Formula  Symmetry  System  Theory  Remark  Result
SnGe7  Pmm2  neutral H interstitial, 32-atom cell  GGA-PBE  -  computed HOMO-LUMO gap 0.000 eV
Na3As-type rubidium antimonide  -  -  GGA-PBEsol  -  computed HOMO-LUMO gap 0.093 eV
Hf1 S5 Se1 Sn2  P3m1, no. 156  Cl at the Se position (ClSe), 1 in 4  PBE+D3(BJ)  -  computed HOMO-LUMO gap 0.000 eV
W2Mo2S5Se3  -  I substituting for Se (site 2 of 3) in a sheet, 11.1% I  HSEsol  -  computed HOMO-LUMO gap 1.122 eV; net spin magnetic moment per cell 1 Bohr magnetons; maximum local spin moment 0.777 Bohr magnetons
ordered In0.2Ga0.4Al0.4As  Cm, no. 8  Si at the Al position (SiAl) (site 1 of 2), 1 in 6  GGA-PBEsol  -  computed HOMO-LUMO gap 0.000 eV
wurtzite indium phosphide  P6_3mc, no. 186  neutral In self-interstitial (In_i), 36-atom cell  GGA-PBE  -  computed HOMO-LUMO gap 0.000 eV
As2 In6 P3 Sb1  P31m, no. 157  Fe at the In position (FeIn) (next to 2 As, 1 P and 1 Sb), 1 in 18  WC  doubtful: the moment doesn't fit the electron count, so bands are partly filled on this k-mesh  computed HOMO-LUMO gap 0.000 eV
alpha-silver gallium oxide  -  neutral O self-interstitial (O_i), 28-atom cell  GGA-PBEsol  -  computed HOMO-LUMO gap 0.122 eV
ordered InP0.5As0.5  P-4m2, no. 115  neutral antisite As on the P sublattice (AsP), 32-atom cell  GGA-PBEsol  -  computed HOMO-LUMO gap 0.038 eV
C1 O1 Sn1 Sr1  P3m1, no. 156  Cl at the O position (ClO), 1 in 9  GGA-PBEsol  -  computed HOMO-LUMO gap 0.000 eV
SiGe  P-3m1  Bi substituting for Ge (next to 4 Si), 1 in 16  GGA-PBEsol  -  computed HOMO-LUMO gap 0.000 eV
InGaN2  R3m  -  PBEsol+D3(BJ)  -  computed HOMO-LUMO gap 0.060 eV
ordered W0.75Mo0.25STe  P3m1, no. 156  neutral Mo self-interstitial (Mo_i), 36-atom cell  rev-vdW-DF2  -  computed HOMO-LUMO gap 0.000 eV
H6 Li1 Sr1 Ti1  F-43m, no. 216  Cd at the Li position (CdLi), 1 in 4  HSEsol  -  computed HOMO-LUMO gap 0.000 eV; net spin magnetic moment per cell 5 Bohr magnetons; maximum local spin moment 0.656 Bohr magnetons
SnPS3  Pc  Al substituting for Sn (9-fold site), 25% Al  HSE06 hybrid DFT  -  computed HOMO-LUMO gap 1.320 eV; net spin magnetic moment per cell 1 Bohr magnetons; maximum local spin moment 0.278 Bohr magnetons
CdCr2Se4 (cadmium chromium selenide)  I4_1/amd, no. 141  Au at the Cd position (AuCd), 1 in 4  DFT-LDA  -  computed HOMO-LUMO gap 0.000 eV
Ge5 Si1  Cm, no. 8  neutral antisite Ge on the Si sublattice (GeSi), under +1.5% of biaxial strain in the (11-20) plane ({110} on the underlying cubic axes), 24-atom cell  GGA-PBEsol  -  computed HOMO-LUMO gap 0.000 eV
As1 Ga2 N1  P-4m2, no. 115  neutral As-site vacancy (VAs), 32-atom cell  GGA-PBEsol  -  computed HOMO-LUMO gap 0.000 eV
ordered Sn0.375Ge0.625  P3m1, no. 156  neutral Sn-site vacancy (VSn) (next to 4 Sn), 32-atom cell  r2SCAN meta-GGA  -  computed HOMO-LUMO gap 0.000 eV
ordered In0.75Ga0.25Te0.25Se0.75  P3m1, no. 156  neutral Se-site vacancy (VSe) (site 3 of 3), 32-atom cell  optB88-vdW  -  computed HOMO-LUMO gap 0.129 eV
ordered W0.5Mo0.5SSe  Pm, no. 6  N at the S position (NS) (site 3 of 4), 12.5% N  PBE+D3(BJ)  -  computed HOMO-LUMO gap 0.000 eV
tetragonal thallium monosulfide  I4/mcm, no. 140  -  DFT-LDA  -  computed HOMO-LUMO gap 0.000 eV
Ge1 N4 Si2  Cc, no. 9  Sb at the Ge position (SbGe), 1 in 4  GGA-PBEsol  -  computed HOMO-LUMO gap 0.000 eV
Cd3 Se2 Te1  P3m1, no. 156  -  PW91  -  computed HOMO-LUMO gap 0.076 eV